| formula | symmetry | theory | magnetic moment per atom [μB per atom] |
|---|---|---|---|
| Zn10Si9As4P12Te4 | I-4 | r2SCANh | 0.00 |